Simulation summary

PbHgS2 (P3m1)
functional: v2-sregTM
calculated bandgap: 0.7 eV

AlBN2 (P-4m2), (110) biaxial strain, ε = -0.75%
functional: DD-r2SCANH
calculated bandgap: 5.1 eV

LaSn (P21/m)
functional: HISS
calculated bandgap: 0.0 eV

WMo3Se8 (P-6m2), -1.5% uniaxial strain along [11-20]
functional: r2SCANh
calculated bandgap: 1.4 eV

ZnO (zinc monoxide) (F-43m)
functional: GW (G0W0 from LDA)
calculated bandgap: 2.3 eV
measured: band gap = 3.27 eV (zinc blende)

MoPd4 (I4/m), +3% biaxial strain in the (001) plane
functional: HSE06
calculated bandgap: 0.0 eV

Pb3CdS2Se2 (R3m), -1.5% uniaxial strain along [11-20]
functional: SCAN+rVV10
calculated bandgap: 0.7 eV

ScCd3AlO6 (R3m), at p = 4 GPa
functional: optB88-vdW
calculated bandgap: 0.8 eV

In3Al2P2Sb3 (R3m), [1-100] axis strained uniaxially by -1.5%
functional: LDA
calculated bandgap: 0.0 eV

BaZn2P2 (Fmmm)
functional: HSE06
calculated bandgap: 0.0 eV

Sc2AlF9 (P-3m1)
functional: GW (G0W0 from HSE06)
calculated bandgap: 12.1 eV

beta-NaFeO2-type zinc germanium dinitride, (001) biaxial strain, ε = +2.25%
functional: B3PW91
calculated bandgap: 3.3 eV
measured: unstrained ZnGeN2 (Pna21): band gap = 3.4 eV (direct)

Hf4BN (Cmmm)
functional: LDA (VWN)
calculated bandgap: 0.0 eV

Ca3S2Te (P-3m1)
functional: DD-r2SCANH
calculated bandgap: 2.6 eV

ZrNbGe2Sb2 (P4mm), (001) biaxial strain, ε = -3%
functional: HSE06
calculated bandgap: 0.0 eV

GaSeF (R3m), at p = 6 GPa
functional: HSE12+SOC
calculated bandgap: 4.0 eV

CsLi2BiBr6 (R-3), (10-10) biaxial strain, ε = +1%
functional: HSE06
calculated bandgap: 4.2 eV

RbNaTl2Si2 (P4mm)
functional: HSE12s
calculated bandgap: 0.0 eV

Nb6PtSn (Pm-3)
functional: r2SCAN
calculated bandgap: 0.0 eV

BeZn4S3Te2 (R3m), under biaxial strain of +2% in the (10-10) plane, other dimensions fixed
functional: HSE06
calculated bandgap: 1.2 eV

LaH2I (P-3m1)
functional: vdW-DF3-opt2
calculated bandgap: 2.1 eV

HgMoO4 (C2/c), +2.4% uniaxial strain along [100], other dimensions held
functional: HSE06
calculated bandgap: 3.4 eV

ZnGa2Te4 (zinc gallium telluride) (P-42m), constrained to the ZnAl2Te4 lattice
functional: LAK
calculated bandgap: 1.1 eV
measured: unstrained ZnGa2Te4 (defect chalcopyrite, I-4): band gap = 1.35 eV (298 K, structure assignment uncertain)

CsRbLi2Zn2O4 (C222), ε = +2% along [001], all other strain components zero
functional: r2SCAN
calculated bandgap: 2.9 eV

TiAuIn (F-43m)
functional: r2SCAN0
calculated bandgap: 1.5 eV

TiS (titanium monosulphide) (P-6m2), [1-100]–[0001] shear strain: +2.25%
functional: HSE06
calculated bandgap: 0.0 eV

WCuIrRh (F222)
functional: OFR2
calculated bandgap: 0.0 eV

Mg2V2O7 (magnesium pyrovanadate) (C2/m)
functional: PBEsol0
calculated bandgap: 4.7 eV

Ni2Cd3 (P-3m1), constrained to the Pd2Cd3 lattice
functional: r2SCAN+rVV10
calculated bandgap: 0.0 eV

LaTiP2 (R-3m)
functional: HSE06
calculated bandgap: 0.0 eV

LaCuO3 (R-3c), -1.5% biaxial strain in the (10-10) plane
functional: HSE06
remark: doubtful
calculated bandgap: 0.4 eV

TiNiSi2 (Pmn21)
functional: PBEsol
calculated bandgap: 0.0 eV